Q: What does DFT (r2SCAN) give for rhombohedral Ir5Ni3Ba2 (R-3m, No. 166)?
A: The density is 13.41 g/cm3, the decomposition energy (negative if stable) is 161 meV/atom, the E_coh per atom is 5.43 eV per atom and the Fermi-level density of states is 0.91 per eV per atom.